RPBE run on Ar diffusion along the Rh(111)/Al-terminated α-Al2O3(0001) coincidence interface, 3:1 supercell match, relative rotation 30°, with the strain (-2.2% and -2.2%) applied to Al2O3 (remark: the same calculation in r2SCAN missed its lab check; an idealized interface; the cell's two interfaces act on each other across the thin layer) finished: energy of the substitutional Ar above the most stable state of Ar there = 1.22 eV, energy of the pair of substitutional Ar and a vacancy on Rh sites above the most stable state of Ar there = 0.00 eV